Calculations on Ni₂MgCe₂ (P4/mbm, tetragonal) with DFT-r2SCAN yield a permittivity at 633 nm (ε1) of -0.55 and a permittivity at 633 nm (ε2) of 21.